Computed values

TaAlSi [Fdd2] by r²SCAN -> Bader volume averaged over Ta sites 17.6 Å³, Bader volume averaged over Al sites 9.2 Å³, Bader volume averaged over Si sites 19.2 Å³